DFT results

Within LAK ΔSCF on r2SCAN geometries, an O atom (bonded to 2 Ti at 1.92 to 2.09 Å and 1 Zr at 2.03 Å; 2.5 Å from the defect's centre; 1.8 Å into the amorphous ZrO2 from the electrode's outer plane) at interstitial O (1.7 Å into the amorphous ZrO2 from the electrode's outer plane) in a stack of amorphous ZrO2 film with TiN(001) top and bottom electrodes and 5.2 × 10¹⁴ cm⁻² of extra oxygen (remark: atoms' shifts narrowly missed their lab check; one small model of the interface; includes a wider rearrangement of the stack; atoms move off their sites; the oxide's binding energies are probably too high) is found to have an O 1s CEBE (zero at EF, scale calibrated to one measured line) of 529.54 eV.
The reaction OH* + PhPO3H2 → C6H6O3P* + H2O (with further changes of bonds; PhPO3H2 = phenylphosphonic acid) on non-crystalline HfO2 with 6.7 surface OH groups per square nanometer (1.19 nm² cell) was studied in ωB97M-V//r2SCAN+rVV10 (remark: not checked against measurements; one patch of a glass that a learned potential made; other bonds change too), where its overall energy change of reaction from isolated reactants to isolated products equals -2.34 eV.
One impact of a neutral 15 eV He atom on uncovered W(100) substrate (incident along the normal, on a line that passes 1.29 Å from W at the top and 1.64 Å from W at the top, slab at 0 K, at the moment of the greatest force on the projectile) was studied in DFT (r2SCAN) (remark: not checked against measurements; one trajectory, not a mean), where its potential energy V (zero for the slab at rest with the projectile far away) equals 11.53 eV.
Within HSE06-D3(BJ)//r2SCAN+rVV10, the reaction SiH2* → SiH* + H* (decomposition of an adsorbed fragment; the group's H moves to a surface Si atom that is bonded to its site) bridging neighbouring atoms of two dimers in one row (Si and Ge) on otherwise bare Si(001)-(2×1) (2.36 nm² cell) (remark: not checked against measurements; a state with two lone dangling bonds may have a lower, spin-polarized form) is found to have a reaction energy (ΔE_rxn) of 0.09 eV.